tetragonal O2Ru [P42/mnm, no. 136]
functional: revPBE+D3
remark: the same as without the splitting, since it is a metal in revPBE+D3
highest phonon at Γ with LO-TO splitting: 700 cm⁻¹

Be [P63/mmc]
functional: LAK
remark: the same as without the splitting, since it has no polar mode
highest phonon at Γ with LO-TO splitting: 723 cm⁻¹

zinc-blende GaSb
functional: r2SCAN
highest phonon at Γ with LO-TO splitting: 232 cm⁻¹
LO phonon at Γ: 232 cm⁻¹
measured: zone-centre LO phonon = 28.7 meV (zincblende)

T′-CuNd2O4
functional: r²SCAN+U
remark: with HSE06's ε∞
highest phonon at Γ with LO-TO splitting: 620 cm⁻¹